First-principles data

GaAl₂P₂As(11-20) surface (P3m1, No. 156), 3.9 Å slab by PW91 => electron affinity 3.77 eV
TlAgTe(010) surface (Pnma, No. 62), 7.3 Å slab by LDA => electron affinity 4.00 eV
ZnCd₂Te₃(11-20) surface (P3m1, No. 156), 9.2 Å slab by rev-vdW-DF2 => electron affinity 4.13 eV
Si₃GeSn₂(11-20) surface (P3m1, No. 156), 8.3-Å-thick slab passivated with hydrogen by PBE+D3 => electron affinity 3.41 eV
TiGe2O6 (C2), (001) surface, 5.9 Å film by PBE => electron affinity 4.99 eV
Ga₃PAs₂(10-10) surface (P6₃mc, No. 186), 3.4 Å slab by HSE06@PBE => electron affinity 3.09 eV
GaInAsBi (R3m), (11-20) surface, 6.7 Å film by PBE => electron affinity 4.23 eV
α-Sn(110) surface (Fd-3m, No. 227), 9.4-Å-thick slab passivated with hydrogen by LDA => electron affinity 4.53 eV
AlGa₂Li₃O₆(010) surface (C2/m, No. 12), 13.0 Å slab by HSE06@PBE => electron affinity 2.63 eV
Ti₂N₂ClBr, Cl_Br⁰ in a sheet, 24-atom host supercell by PBE (remark: doubtful) => electron affinity 5.71 eV
GeSe, 2D slab by HSE06@PBE => electron affinity 3.21 eV
GeSiO₄(110) surface (C222₁, No. 20), 10.2 Å slab by optB88-vdW => electron affinity 4.67 eV